Crystal; Symmetry; Case; Functional; Remark; Result
Si-I; -; Fe_i defect, charge 0, spin 1, about Td symmetry, nucleus: Si with 4 Si at 2.36 Å, 6.09 Å from the atom with the most spin, mean of 24 alike; DD-PBE0 on HSE06 geometries; -; net spin on the atom (in its Voronoi cell) -0.001 electrons
alpha-quartz SiO2; P3221; B_Si-Cu_i pair, charge +1, spin 1/2, about C1 symmetry, nucleus: Cu with 3 O at 1.84 to 2.00 Å and 1 B at 2.53 Å, part of the defect and with the most spin; HSE06; -; "net spin on the atom (in its Voronoi cell) 0.764 electrons; net s spin on the atom (in its PAW sphere) 0.019 electrons; net p spin on the atom (in its PAW sphere) 0.002 electrons; net d spin on the atom (in its PAW sphere) 0.739 electrons"
4H-SiC; P63mc; interstitial N next to interstitial N, 4H polytype, charge +1, spin 1/2, about C1 symmetry, nucleus: Si with 4 C at 1.85 to 1.90 Å, 2.78 Å from the atom with the most spin; r2SCAN on HSE06 geometries; this charge is never the stable one; net spin on the atom (in its Voronoi cell) 0.064 electrons
β-Si3N4; -; Ta_i defect, charge 0, spin 1/2, about S6 symmetry, nucleus: Si with 4 N at 1.74 to 1.76 Å, 2.76 Å from the atom with the most spin, mean of 6 alike; DD-PBE0 on HSE06 geometries; -; net spin on the atom (in its Voronoi cell) 0.000 electrons